Simulation summary

Cu2GaInO4 (P-3m1, no. 164), Ga_{Cu}⁰, 32-atom simulation cell
functional: DFT (PBEsol)
mean outward shift of the defect site's first shell of neighbours: 0.032 Å
largest shift of a host atom: 0.117 Å

Ge2N2O (Cmc21, no. 36), V_{Ge}⁰, 30-atom simulation cell
functional: DFT (PBE)
mean outward shift of the defect site's first shell of neighbours: 0.037 Å
largest shift of a host atom: 0.236 Å

beta-N4Si3, N_{Si}⁰, 28-atom simulation cell
functional: DFT (PBE)
mean outward shift of the defect site's first shell of neighbours: -0.025 Å
largest shift of a host atom: 0.229 Å

Lu2NbO8Ta (P2, no. 3), Ta_{Lu}⁰ (site 1 of 2), 24-atom simulation cell
functional: DFT (PBE)
mean outward shift of the defect site's first shell of neighbours: -0.072 Å
largest shift of a host atom: 0.359 Å

As2CdO6 (P-31m, no. 162), V_{O}⁰, 27-atom simulation cell
functional: DFT (PBEsol)
mean outward shift of the defect site's first shell of neighbours: -0.060 Å
largest shift of a host atom: 0.147 Å

defect chalcopyrite HgGa2Se4 (I-4), neutral Hg-on-Ga antisite (site 1 of 2), 35-atom cell
functional: r2SCAN meta-GGA
mean outward shift of the defect site's first shell of neighbours: 0.218 Å
largest shift of a host atom: 0.235 Å

chalcopyrite MgN2Si (I-42d, no. 122), V_{Si}⁰, 32-atom simulation cell
functional: r2SCAN meta-GGA
mean outward shift of the defect site's first shell of neighbours: 0.330 Å
largest shift of a host atom: 0.338 Å

Pt2Si (P31m, no. 157), V_{Si}⁰ (9-fold site), 27-atom simulation cell
functional: DFT (PBEsol)
mean outward shift of the defect site's first shell of neighbours: -0.047 Å
largest shift of a host atom: 0.249 Å

GeSi2 (I-4m2, no. 119), V_{Ge}⁰, 30-atom simulation cell
functional: DFT (PBEsol)
mean outward shift of the defect site's first shell of neighbours: -0.446 Å
largest shift of a host atom: 0.550 Å

IrO4Sn (I41md, no. 109), Sn_{Ir}⁰, 24-atom simulation cell
functional: DFT (PBEsol)
mean outward shift of the defect site's first shell of neighbours: 0.047 Å
largest shift of a host atom: 0.064 Å

ScGe2SbTe5 (P3m1), neutral Te-on-Ge antisite (site 1 of 2), 36-atom cell
functional: rev-vdW-DF2
mean outward shift of the defect site's first shell of neighbours: 0.138 Å
largest shift of a host atom: 0.168 Å

CaV2O6 (C2/m), neutral O vacancy (site 1 of 3), 27-atom cell
functional: DFT (PBE)
mean outward shift of the defect site's first shell of neighbours: 0.117 Å
largest shift of a host atom: 0.250 Å

rock-salt HfN (Fm-3m, no. 225), V_{Hf}⁰, 32-atom simulation cell
functional: DFT (PBEsol)
mean outward shift of the defect site's first shell of neighbours: 0.049 Å
largest shift of a host atom: 0.050 Å

ZrTiNO (R3m), neutral Zr vacancy, 28-atom cell
functional: r2SCAN meta-GGA
mean outward shift of the defect site's first shell of neighbours: 0.062 Å
largest shift of a host atom: 0.173 Å

ZrNbF6 (Fm-3m), neutral Zr-on-Nb antisite, 32-atom cell
functional: DFT (PBE)
mean outward shift of the defect site's first shell of neighbours: -0.017 Å
largest shift of a host atom: 0.017 Å

Al5InP6 (P3m1, no. 156), V_{P}⁰ (site 2 of 6), 48-atom simulation cell
functional: r2SCAN meta-GGA
mean outward shift of the defect site's first shell of neighbours: -0.134 Å
largest shift of a host atom: 0.361 Å

AlGa4InP6 (P1, no. 1), Ga_{P}⁰ (site 2 of 6), 24-atom simulation cell
functional: DFT (PBEsol)
mean outward shift of the defect site's first shell of neighbours: 0.068 Å
largest shift of a host atom: 0.164 Å

TaWC (P3m1), neutral Ta-on-W antisite, 27-atom cell
functional: DFT (PBEsol)
mean outward shift of the defect site's first shell of neighbours: 0.006 Å
largest shift of a host atom: 0.015 Å

CuPt-type AgPt, V_{Pt}⁰, 32-atom simulation cell
functional: DFT (PBEsol)
mean outward shift of the defect site's first shell of neighbours: -0.027 Å
largest shift of a host atom: 0.068 Å

Cd5Te6Zn (P31m, no. 157), V_{Te}⁰ (site 1 of 3), 36-atom simulation cell
functional: DFT (PBEsol)
mean outward shift of the defect site's first shell of neighbours: -0.319 Å
largest shift of a host atom: 1.203 Å

ordered Zr0.5Ti0.5H (Pmmm, no. 47), V_{Zr}⁰, 32-atom simulation cell
functional: DFT (PBEsol)
mean outward shift of the defect site's first shell of neighbours: -0.214 Å
largest shift of a host atom: 0.298 Å

Al2AsInSb2 (I-4m2, no. 119), Sb_{Al}⁰, 30-atom simulation cell
functional: DFT-LDA
mean outward shift of the defect site's first shell of neighbours: 0.236 Å
largest shift of a host atom: 0.426 Å

ordered Ge0.25Si0.75O2 (C2/m, no. 12), V_{O}⁰ (site 3 of 3), 36-atom simulation cell
functional: DFT-LDA
mean outward shift of the defect site's first shell of neighbours: -0.007 Å
largest shift of a host atom: 0.165 Å

CdZn3S4 (P-43m), neutral Cd-on-Zn antisite, 32-atom cell
functional: DFT (PBE)
mean outward shift of the defect site's first shell of neighbours: 0.162 Å
largest shift of a host atom: 0.162 Å